At the r²SCAN level, silver replacing cadmium (Ag(Cd)) in cubic CdTe (charge state -1) shows a Te Bader charge averaged over 4 atoms located 2.8 Å from the center of the defect of -0.53 e and a Cd Bader charge averaged over 11 atoms located 4.6 Å from the center of the defect of 0.59 e.